## an O vacancy near the interface of amorphous HfO2 on amorphous In3GaZn2O8, 1.1 Å into the amorphous HfO2 from interface 1, at a site bonded to 2 Hf + 1 Zn
TASK results
remark: one site in one model; one charge is only metastable; a lower structure may be missing; the same calculation in HSE06 missed its lab check
+2/0 CTL referenced to the VBM of amorphous In$_3$GaZn$_2$O$_8$: 2.13 eV

## near-interface oxygen vacancy in a-Al$_2$O$_3$/a-In$_3$GaZn$_2$O$_8$, a-In$_3$GaZn$_2$O$_8$ side of interface 2, d = 0.6 Å
TASK results
remark: one site in one model; a metastable level in HSE06; the glass itself may hold the carrier; the same calculation in HSE06 missed its lab check
+1/0 CTL referenced to the VBM of amorphous In$_3$GaZn$_2$O$_8$: 1.15 eV